Computed values

Calculations on a Ti–Al defect pair (Ti_Hf–Al_Hf) in hafnium(IV) oxide (space group Pca2_1) (in its lowest form at each charge) with HSE06 hybrid DFT (remark: the pair may not be bound; the supercell may bias an open shell's anisotropy; its two charges lie on unlike sites or axes; not checked against measurements) yield a thermodynamic transition level ε(-1/-2) relative to the valence band maximum at a hydrostatic volumetric strain of -1.5% of 4.106 eV, a thermodynamic transition level ε(-1/-2) relative to the valence band maximum at a hydrostatic volumetric strain of +1.5% of 3.939 eV, a (-1/-2) charge transition level above the VBM at +2% biaxial strain in the (001) plane of 3.854 eV, a (-1/-2) charge transition level above the VBM at -1% strain under uniaxial stress along [100] of 4.001 eV and a (-1/-2) charge transition level above the VBM at +1% strain under uniaxial stress along [100] of 4.033 eV.